Simulation summary

[HSE] Au2PtTi3 (P4/mmm): DOS near E_F (about ±0.2 eV) = 0.637 states/eV per atom, spin polarisation near the Fermi level = 15.37 %, maximum local spin moment = 1.254 Bohr magnetons